Computed values

Crystal  System  Functional  Remark  q_Bader of the reacting O atom at the TS [e]  q_Bader of the reacting Ge atom at the TS [e]
OH-terminated amorphous SiO2 (4.1 OH/nm²)  reaction O-H* + O-GeH3* → (O)2GeH2* + H2 (later ligand exchange; following O-H* + Ge2H6 → O-GeH3* + GeH4; the grafted Ge is bonded to one O of the surface; GeH3 = germyl), in-plane supercell area 1.45 nm²  r2SCAN+rVV10  one patch of a glass that a learned potential made  -1.48  1.86